Compound, Space group, Case, Functional, Remark, Result
bare Ti(0001) surface, -, "surface Ti atom (bonded to 9 Ti, and to Cl and Si of the adsorbate; 0.1 Å above the adsorbate-free surface's top heavy atom) beside reacted SiMe3Cl (split into C3H7Si (on Ti), 2 × H (on Ti) and Cl (on Ti)), adsorbed at an areal density of 0.84/nm²", r²SCAN+rVV10, other products may be lower, smallest bonded Ti–Ti distance 2.77 Å; Ti-Ti bond length (max) 3.06 Å; substrate–adsorbate bond distance d(Ti–Cl) 2.54 Å; substrate–adsorbate bond distance d(Ti–Si) 3.06 Å
tetragonal PbTiO3, P4mm, "Se on O's site, on the 1b site with 1 Ti neighbours at a mean 1.76 Å, with the pure elements as reservoirs", hybrid DFT (HSE06), an unsure finite-size correction; not checked against measurements, formation energy at the VBM for charge state +6 0.11 eV
the product complex of the gas-phase protolysis NiClI + HI → NiI2 + HCl, -, triplet, r²SCAN-D4//ωB97X-D3(BJ), not checked against measurements, 298 K enthalpy referenced to the isolated reactants -53.6 kJ/mol
reaction COH* → OH* + C* on Al/Cu-terminated η2-CuAl(001) (axes b < c < a), -, -, harmonic transition-state theory on RPBE//rev-vdW-DF2, -, "lg(k_fwd/s⁻¹) at 200 °C 12.3; lg(k_fwd/s⁻¹) at 300 °C 12.5; lg(k_fwd/s⁻¹) at 400 °C 12.6; log10 kb (s⁻¹ per site, unit coverages) at 300 °C -2.8"
vacuum-separated HfO2 (112) slab containing 8 cation planes and constructed from the tetragonal structure (space group P42/nmc), -, "indices for (a, b, c) = (3.6, 3.6, 5.2) Å, substitutional NH on O sites, 1 per 36 Å² on each side", one-shot HSE06 on r²SCAN+rVV10 orbitals and geometries, not checked against measurements; it may have no barrier to the lower form; sensitive to the arrangement of H; only metastable; the k-mesh can miss a band edge, "electron affinity (EA) based on the bulk conduction band edge, averaged over the top and bottom surfaces 0.89 eV"
"orthorhombic antipolar Hf0.5Zr0.5O2 (space group No. 61, Pbca) containing titanium on 12.5% of its cation sites", -, "polar-phase (001) in-plane lattice, ε∥ = -2%, this phase in its lowest-energy epitaxial orientation, single quasirandom Hf14Zr14Ti4O64 supercell", r²SCAN+rVV10, not checked against measurements, relative energy (polar Pca2_1 film = 0) -33.2 meV per formula unit
"indium zinc oxide (amorphous, 2 In per 1 Zn)", -, metal atom (of those within 4 Å) whose 1s level changes most at an O vacancy (charge +2), DFT (r2SCAN), "such values missed their lab check, which had only other elements; a learned potential made the glass; some sites aren't minima in HSE06; some sites include a lasting rearrangement of the glass", "unsigned ¹¹⁵In QCC (C_Q), avg. of 24 In sites 250 MHz; ¹¹⁵In nuclear quadrupole coupling constant C_Q (absolute value, minimum over 24 indium sites) 136 MHz; ¹¹⁵In C_Q magnitude (max. of 24 In sites) 418 MHz; 1σ spread in the magnitude of C_Q(¹¹⁵In) across 24 In sites 71 MHz; unsigned ¹¹⁵In QCC (C_Q), avg. of the 5 sites with In–O CN of 4 233 MHz; unsigned ¹¹⁵In QCC (C_Q), avg. of the 16 sites with In–O CN of 5 264 MHz"
the reaction Co(Me-amd)2* → Co(Me-amd)* + Me-amd* on Co(0001), -, "Me-amd: N,N'-dimethylacetamidinate", r²SCAN+rVV10//rev-vdW-DF2, "this method puts whole depositions too far uphill; its magnetic state may differ from rev-vdW-DF2's; may be bound too weakly, as this method favours another spin", ΔE of reaction with adsorbates at infinite separation -0.25 eV
bare RuAl(110), -, "ordered monolayer of the carboxylic acid C7H5F9O2 (R-COOH → RCOO* + ½ H2, R = 1H,1H,2H,2H-perfluorohexyl), 2.66 molecules per nm², 1 per cell", BEEF-vdW on rev-vdW-DF2 geometries, this kind of calculation missed its lab check; r2SCAN+rVV10's magnetism here may be an artefact; such changes were mostly too negative, coating-induced work function change -0.69 eV
amorphous In-Ga-Zn-O (In:Ga:Zn = 1:1:4), -, "Zn atom (neighbours O at 1.97, 1.99, 2.27 and 2.29 Å; H at 1.64 Å; nearest metal Ga at 2.87 Å; 1.64 Å from the defect) at interstitial H (charge -1; as H on metal; nearest metals Zn at 1.6 Å, Zn at 1.7 Å, In at 2.9 Å, In at 2.9 Å and Zn at 3.0 Å)", HSE06 on r²SCAN geometries, "such values missed their lab check; a learned potential made the glass; usually not the lowest form at this charge; the sign means little, as η is near 1", zinc-67 quadrupolar coupling C_Q 21.4 MHz; η (EFG) 1
one hydrogen atom incorporated on the silicon sublattice of NiSi at 1.6 Å below the Ni/Si-terminated (010) face, -, "b < a < c, H at a side of the vacated site, vacancy formation included", RPBE on rescaled rev-vdW-DF2 geometries, "the same calculation in rev-vdW-DF2 missed its lab check on pure metals; metastable, as a structure with a displaced host atom lies lower", "E_f(H_Si) with μ_H = ½ E(H2, g) and μ_Si from bulk Si 1.39 eV; solute segregation energy (zero at the corresponding site 5.0 Å deep, negative where this site is more stable) -0.14 eV"
CCHCHCHCCHCHC* + O* -> CCHCHCCCHCHC* + OH* on Pt (111), -, -, rev-vdW-DF2, -, "dTS(C-H), breaking bond 1.19 Å; dTS(H-O), forming bond 1.52 Å; ν_imag of the transition state (magnitude, slab frozen) 225 cm⁻¹; Q_ads^TS (Bader, net) -0.84 e; ZPE correction to Ea,fwd -0.08 eV"
AlSb, -, "P-on-Al substitution (P_Al), +1 charge state with 1 unpaired e⁻, excluding scattering by free carriers", r²SCAN + T-matrix and Boltzmann transport, this method missed its lab check on dopants that give free carriers; the defect's scattering is probably a little low; leaves out scattering by the defect's spin or reorientation, lattice thermal conductivity (LTC) with 1 × 10^17 defects/cm^3 at T = 300 K 62.6 W m-1 K-1; phononic thermal conductivity at 300 K with 1 × 10¹⁸ defects per cubic centimeter 61.1 W m-1 K-1; κL at 300 K with 1 × 10¹⁹ defects/cm³ 50.9 W m-1 K-1; phonon thermal conductivity at 300 K and a defect density of 1 × 10²⁰ cm⁻³ 25.1 W m-1 K-1; lattice thermal conductivity at 300 K for a defect concentration of 1 × 10²¹ cm⁻³ 8.08 W m-1 K-1
exchange reaction Ga(CH3)3(g) + SiCl(CH3)3(g) → Ga(CH3)2Cl(g) + Si(CH3)4(g), -, -, ωB97M-V//ωB97X-D3(BJ), not checked against measurements, enthalpic barrier at 298 K from infinitely separated reactants along the singlet reaction path 123.6 kJ/mol
Mn replacing Sc at the Σ = 3 (112)[1-10] symmetrical tilt grain boundary in Cu3Au-type Al3Sc, -, number of solute atoms per unit GB area = 0.61 nm⁻², DFT (PBEsol), not checked against measurements, lowest segregation energy relative to the same kind of site in bulk Al3Sc (negative if bound) -0.98 eV
dehydroxylated α-quartz SiO2(0001) with a siloxane-bridge termination, -, "band of the antisymmetric deformation of CH3 bonded to N (4 modes per cell) at the reacting site after the step SiMe3(NMe2) → SiMe3* + NMe2*, 1.4 nm² supercell", DFT (PBEsol), not checked against measurements; the product may have lower forms, infrared intensity per cell for polarization perpendicular to the surface 13 km/mol
adsorbed CHCCCHO on Ir(100), -, -, RPBE//rev-vdW-DF2, the same calculation in rev-vdW-DF2 missed its lab check, "E_form (ref. CH4(g), H2O(g), H2(g)) 6.22 eV"
lone Ti atom adsorbed on Au(111) with both in-plane lattice constants expanded by 3%, -, -, r²SCAN+rVV10, "not checked against measurements; the adatom is metastable, as it's lower once it enters or rearranges the surface; functionals disagree on its spin", activation energy for adatom hopping along the easiest direction 0.124 eV; surface exchange barrier 0.085 eV
product complex of the gas-phase ligand exchange Ta((CH3)3CN)(N(CH3)2)3 + Al(CH3)2Cl → Ta((CH3)3CN)(N(CH3)2)2Cl + Al(N(CH3)2)(CH3)2, -, 2S+1 = 1, ωB97X-D3(BJ), -, entropy relative to the separated reactants at 298 K and 1 bar -236.5 J/(mol K); nitrogen–aluminum interatomic distance for the additional bond joining the reactants 1.95 Å; N-Al Mayer bond order (extra bond between the reactants) 0.58; q_Hirshfeld (first reactant fragment) 0.26 e
amorphous In2O3, -, "O atom (bonded to 4 In; 3.23 Å from the defect) at two interstitial H from a split H2 (charge 0; as one H on metal and a hydroxyl; the metals nearest to either H are In at 1.7 Å, In at 2.7 Å, In at 2.8 Å, In at 2.9 Å and In at 3.2 Å)", HSE06 on r²SCAN geometries, such values missed their lab check; a learned potential made the glass; includes a lasting rearrangement of the glass, C_Q(¹⁷O) -2.64 MHz
AlN, -, "P-on-N substitution (P_N), net magnetization 1 μB (q = +1), 0 μB (q = 0)", HISS, such values missed their lab check, "PL FWHM (0 K, electron capture, initial charge +1) 0.59 eV"
Hf2Si2O5N2 glass, -, "reaction Si-O + NH3 → Si-NH2 + H-O of one molecule with one Si-O bond, one 1.61 Å Si–O bond chosen for a low transition state, attacked Si bonded to 3 O and 1 N, leaving O bonded to 1 Si and 1 Hf at 166° to the bond", rev-vdW-DF2 on r²SCAN+rVV10 geometries, not checked against measurements; a learned potential made the glass; other bonds change too; the search is unsure in glasses with a metal, energy of the pre-reaction complex relative to the gas-phase molecule and the bare glass -0.45 eV
the reaction AlClI3* → AlI3* + Cl* on Al-terminated D023-ZrAl3(110), -, -, r²SCAN+rVV10//rev-vdW-DF2, the same calculation in rev-vdW-DF2 missed its lab check; an earlier saddle may be higher, reaction barrier measured from the adsorbed reactant 0.79 eV
Ga2O3 in the amorphous phase, -, "O atom (bonded to 3 Ga at 1.84 to 2.20 Å), quenched structure 5, no defects", r²SCAN with semicore states, such values missed their lab check; a learned potential made the glass, C_Q(¹⁷O) 4.66 MHz